Calculated properties

We ran r2SCAN+U on NaNiO2 [Pna21] and found that its net magnetic moment μ is 0.00 μB per atom. When FeLaPbBaO6 [P1, triclinic] is calculated with r2SCAN+U, the net magnetic moment μ is 0.00 μB per atom. We ran r2SCAN+rVV10 on Ba2KTe3 [C2/m, monoclinic] and found that its net magnetic moment μ is 0.00 μB per atom. We ran r2SCAN meta-GGA on Rh5NiZr2B [I4mm, tetragonal] and found that its net magnetic moment μ is 0.06 μB per atom. When ThIrCl [P4/nmm] is calculated with r2SCAN+rVV10, the net magnetic moment μ is 0.00 μB per atom. We ran r2SCAN+rVV10 on PtTh2Cl2 [P-3m1] and found that its net magnetic moment μ is 0.00 μB per atom. When NiCuCl4 [I-4, tetragonal] is calculated with r2SCAN meta-GGA, the net magnetic moment μ is 0.50 μB per atom. We ran r2SCAN+U on CoO [R-3m, rhombohedral] (remark: the magnetic order is undecided) and found that its net magnetic moment μ is 1.28 μB per atom.